Simulation summary

Within r²SCAN, Sr$_3$Mg$_7$Ga$_4$ in C2/m is found to have a density of 3.37 g/cm³, an energy above competing phases of 18 meV/atom, a cohesive energy of 2.34 eV/atom and a states at Fermi level of 0.47 per eV per atom. Within r²SCAN, MnPdSb6 in C2/m is found to have a bulk modulus of 52 GPa.